DFT results

We ran HISS on a regular Ga atom (as a self-trapping site) near the interface of amorphous SiO2 on amorphous InGaZnO4 (5.4 Å into the amorphous InGaZnO4 from interface 1, at a site bonded to 4 O, Fermi level at the VBM of amorphous InGaZnO4) (remark: one site in one model; not checked against measurements) and found that its formation energy from the neutral site as built, charge 0 is 0.00 eV.
When a regular O atom (as a self-trapping site) near the interface of amorphous HfO2 on amorphous SiO2 (4.6 Å into the amorphous HfO2 from interface 2, at a site bonded to 2 Hf, Fermi level at the VBM of amorphous HfO2) is calculated with HSE06 hybrid DFT (remark: one site in one model; the defect moves or rebonds away from this site; not converged with the cell's size; not checked against measurements), the formation energy from the neutral site as built, charge +3 is -2.67 eV and the formation energy from the neutral site as built, charge +2 is -1.75 eV.
We ran r2SCAN meta-GGA on a regular Si atom (as a self-trapping site) near the interface of HfO2/SiO2 on Si(001) (model 2) (2.3 Å into the amorphous SiO2 from interface 3, the second interface of SiO2 with HfO2, at a site bonded to 4 O, Fermi level at the VBM of Si) (remark: one site in one model; not checked against measurements) and found that its formation energy from the neutral site as built, charge 0 is 0.00 eV.